Computed values

compound & space group & system & method & remark & result \\
\hline
gaseous Rh(acac) & - & name: (acetylacetonato)rhodium & G0W0@ωB97X-D3(BJ)//ωB97X-D3(BJ) & not checked against measurements; a ground state's spin is unsure; spin-contaminated & binding energy of occupied level 19 counted down from the HOMO, degenerate levels counted once 23.8 eV; binding energy of occupied level 20 counted down from the HOMO, degenerate levels counted once 24.5 eV; binding energy of occupied level 21 counted down from the HOMO, degenerate levels counted once 31.4 eV \\
wurtzite AlN & - & (Li$_{\mathrm{Al}}$ + Si$_{\mathrm{Al}}$) complex, charge 0, C1 symmetry, local vibrational mode: the 2nd highest of 2, mainly a stretch of N-Li, in a phonon gap & RPBE at r²SCAN's lattice & its lab check passed, but had no case like this & ν$_{harm}$ 595 1/cm \\
HfO$_{2}$ in the orthorhombic Pbcn structure with 3.12% Si and 3.12% Ti substitution on the cation sublattice & - & unstressed, disorder represented by a single Hf$_{30}$SiTiO$_{64}$ quasirandom cell & r²SCAN+rVV10 & not checked against measurements & energy relative to the polar o-phase (Pca2_1) 33.0 meV per formula unit \\
gaseous Bi(iPr)3 & - & from the crystal with space group Pc, 2 formula units per primitive cell & rev-vdW-DF2 & - & lowest harmonic vibrational frequency 43 1/cm \\
clean Mo(110) & - & band of the antisymmetric C-H stretch of CH3 bonded to C (mixed with the C-H stretch of CH bonded to two C and two Mo; one mode per cell) at the reacting site after the step Pt(MeCp)Me3 → Pt(MeCp)Me2* + Me*, lateral cell size 1.1 nm² & GGA-PBEsol & such values missed their lab check in r2SCAN+rVV10; other bonds also changed, which the equation doesn't show; the product may have lower forms & ν̃_harm 3015 1/cm \\
Al(CH$_{3}$)$_{3}$ adsorbate on the Al termination of Al$_{3}$Ti(110) with an existing CH$_{3}$ adlayer (8.6 CH$_{3}$ nm⁻²) & - & simulation cell of 1.4 nm² in the surface plane & rev-vdW-DF2 & the surface itself rearranges; the layer rearranges into a lower form than its reference; an adsorbed state may be short-lived; it may split as it lands; the layer has a lower arrangement that the search missed; the layer is metastable & largest Al-C bond length inside the adsorbate 1.98 Å \\
a-In–Ga–Zn–O with cation ratio In:Ga:Zn = 4:1:1 & - & H atom (neighbours Zn at 1.59 Å (which has 3 O), In at 1.86 Å (4 O); nearest O at 2.27 and 2.51 Å) at an O vacancy with one H 2.9 Å away (charge 0; as H on metal; the missing O was bonded to 3 In and 1 Zn; the metals nearest to the vacant site are In at 2.1 Å, In at 2.2 Å, Zn at 2.3 Å, In at 2.3 Å and In at 3.6 Å) & r²SCAN & not checked against measurements; a learned potential made the glass; it may ionize in a larger cell; this form is never the stable one in HSE06 & ¹H isotropic hyperfine parameter a 31 MHz; principal value of A(¹H) with the smallest magnitude 29.9 MHz; ¹H hyperfine interaction along the principal axis of second-strongest coupling 30.2 MHz; principal hyperfine parameter A$_{ii}$ of ¹H (largest in magnitude) 32.8 MHz \\
a-In–Ga–Zn–O with cation ratio In:Ga:Zn = 1:3:6 & - & O atom (bonded to 1 Ga and 3 Zn; 3.09 Å from the defect) (the higher in coupling of 2 such) at an O vacancy (charge 0; the missing O was bonded to 1 Ga and 3 Zn; nearest metals Zn at 1.4 Å, Ga at 1.6 Å, Zn at 2.4 Å, Zn at 2.6 Å and Zn at 3.3 Å) & HSE06 on r²SCAN geometries & such values missed their lab check; a learned potential made the glass; includes a lasting rearrangement of the glass & nuclear quadrupole coupling constant C_Q of ¹⁷O 3.05 MHz \\
clean Ir(111) & - & band of the rock of CH3 bonded to C (mixed with the wag of CH2 bonded to C and Zn; the 2nd highest in wavenumber of 3 such; one mode per cell) at the reacting site after the step ZnEt2 → ZnEt* + Et*, lateral cell size 1.0 nm² & rev-vdW-DF2 & such values missed their lab check in r2SCAN+rVV10; the product may have lower forms & ν̃_harm 1105 1/cm \\
hydroxylated (0001) surface of wurtzite ZnO with 5.6 bridging OH groups per nm² & - & Ga atom (in C4H12GaN2; bonded to 2 N, and to 2 O of the surface) of the adsorbed product of the step O-H* + Ga(NMe2)3 → O-Ga(NMe2)2* + HNMe2, adsorbate coverage of 0.92 per nm² & HSE06 ΔSCF on r²SCAN+rVV10 geometries & its lab check passed, but had no case like this; the slab has an unscreened polarization field; the slab's own field lowers the top's lines by roughly 0.2 eV against the substrate's; its calibration, in a metal, may not carry over; the product may have lower forms & binding energy E$_{b}$ of the gallium 2p3/2 level with respect to the vacuum level of the surface without adsorbates (calibrated to one measured line) 1119.64 eV \\
single Pt adatom at an A step (with a square microfacet) of Rh(111) & - & - & transition-state theory on RPBE with PBEsol's prefactor & the same calculation in r2SCAN+rVV10 missed its lab check on barriers & hop frequency per pathway along the bottom of the step at 25 °C 240 s⁻¹; hop frequency per pathway along the bottom of the step at 100 °C 26000 s⁻¹; hop frequency per pathway along the bottom of the step at 250 °C 5.4e+06 s⁻¹; hop frequency per pathway along the bottom of the step at 400 °C 1.1e+08 s⁻¹ \\
gaseous IrO(OH)2 & - & name: dihydroxooxoiridium & binary-encounter-Bethe (BEB) theory on Hartree-Fock orbitals with an ωB97M-V threshold & not checked against measurements & total EI cross section (10 eV) 0.0136 Å² \\
clean Pt(111) & - & O atom (in C4O4W; bonded to C; one of 4 alike) of the adsorbed product of the step W(CO)5* → W(CO)4* + CO* (earlier: W(CO)6 dissociates at its bond to CO), adsorbate coverage of 0.94 per nm² & RPBE ΔSCF on r²SCAN+rVV10 geometries & its lab check passed, but had no case like this; the program warned about the relaxation's electronic state; the product may have lower forms & E$_{B}$(O 1s) (E$_{F}$ = 0, calibrated to one experimental line) 531.59 eV \\
corundum (Al$_{2}$O$_{3}$) & - & (Cl$_{\mathrm{O}}$ + Zn$_{\mathrm{Al}}$) complex, charge +1, spin 1/2, about C1 symmetry, nucleus: O with 4 Al at 1.88 to 2.05 Å, 2.39 Å from the atom with the most spin & HSE & - & site-projected net spin of p character (PAW sphere) 0.159 electrons \\
rhombohedral LaAlO3 & R-3c & Br migration by the interstitial mechanism, path: the lowest for long-range travel, charge +1 & HSE & rough, as the host's stress is far from linear; a rival form or path lies close; an unconfirmed saddle; depends on the cell's size; not checked against measurements & lowest principal component of the activation elastic dipole tensor, transition state minus the orientation average of the ground state (positive if the crystal expands) -13.0 eV; intermediate principal value of the saddle-point elastic dipole tensor relative to the orientation-averaged ground state (positive = expansive) -5.4 eV; largest eigenvalue of ΔP$_{ij}$ = P$_{ij}$(saddle) − ⟨P$_{ij}$(ground state)⟩ averaged over orientations (positive for lattice expansion) 18.0 eV \\
amorphous Ga$_{2}$O$_{3}$ & - & Ga atom (bonded to 6 O; 3.96 Å from the defect) at an O vacancy with one H 3.0 Å away (charge -1; as H on metal; the missing O was bonded to 3 Ga; the metals nearest to the vacant site are Ga at 1.0 Å, Ga at 1.8 Å, Ga at 2.5 Å, Ga at 3.0 Å and Ga at 3.2 Å) & HSE06 on r²SCAN geometries & such values missed their lab check; a learned potential made the glass; metals trap two of the electrons; includes a lasting rearrangement of the glass & ⁷¹Ga quadrupole coupling constant (C_Q) 16.0 MHz \\